r2SCAN meta-GGA predicts that SmPtP (No. 187) has a superconducting gap Δ neglecting 4f magnetic moments of 0.063 meV, a London magnetic penetration depth with 4f moments neglected of 61 nm, a coherence length in the absence of 4f local moments of 1200 nm, a phonon-enhanced Sommerfeld coefficient of 4.5 mJ/(K² mol of formula units), a N(E_F) for both spins of 0.44 per eV per atom and a plasma energy ħω_p of 3.9 eV.

r2SCAN meta-GGA predicts that NdRh₂P₂ (No. 129) has a superconducting gap Δ neglecting 4f magnetic moments of 0.35 meV, a pairing gap spread in the absence of 4f magnetic moments of 90 %, a London magnetic penetration depth with 4f moments neglected of 69 nm, a coherence length in the absence of 4f local moments of 150 nm, a phonon-enhanced Sommerfeld coefficient of 9.5 mJ/(K² mol of formula units) and a N(E_F) for both spins of 0.52 per eV per atom.

r2SCAN meta-GGA gives DyPt₂Si (No. 62) a superconducting gap Δ neglecting 4f magnetic moments of 0.098 meV, a London magnetic penetration depth with 4f moments neglected of 85 nm, a coherence length in the absence of 4f local moments of 530 nm, a phonon-enhanced Sommerfeld coefficient of 5.4 mJ/(K² mol of formula units), a N(E_F) for both spins of 0.39 per eV per atom and a plasma energy ħω_p of 2.8 eV.

r2SCAN meta-GGA gives DyIr₂Si₂ (No. 139) a superconducting gap Δ neglecting 4f magnetic moments of 0.016 meV, a London magnetic penetration depth with 4f moments neglected of 51 nm, a coherence length in the absence of 4f local moments of 5500 nm, a phonon-enhanced Sommerfeld coefficient of 6.3 mJ/(K² mol of formula units), a N(E_F) for both spins of 0.40 per eV per atom and a plasma energy ħω_p of 4.5 eV.

r2SCAN meta-GGA gives TmCuAs2 (P4/nmm) a superconducting gap Δ neglecting 4f magnetic moments of 0.073 meV, a pairing gap spread in the absence of 4f magnetic moments of 210 %, a London magnetic penetration depth with 4f moments neglected of 44 nm, a coherence length in the absence of 4f local moments of 2200 nm, a phonon-enhanced Sommerfeld coefficient of 2.4 mJ/(K² mol of formula units) and a N(E_F) for both spins of 0.17 per eV per atom.

r2SCAN meta-GGA gives SmCuSb₂ (No. 129) a superconducting gap Δ neglecting 4f magnetic moments of 0.026 meV, a London magnetic penetration depth with 4f moments neglected of 46 nm, a coherence length in the absence of 4f local moments of 5000 nm, a phonon-enhanced Sommerfeld coefficient of 4.1 mJ/(K² mol of formula units), a N(E_F) for both spins of 0.31 per eV per atom and a plasma energy ħω_p of 5.1 eV.